First-principles data

We ran PBEsol on HSE06 geometries on an O self-interstitial (Oᵢ) in m-O₂Zr (charge +1, spin 1/2, about C1 symmetry, nucleus: Zr with 8 O at 2.07 to 2.59 Å, 2.59 Å from the atom with the most spin) (remark: this charge is never the stable one; the isotropic part lacks core polarization) and found that its ⁹¹Zr anisotropic hyperfine coupling constant b (A∥ = a + 2b) is 0.05 MHz.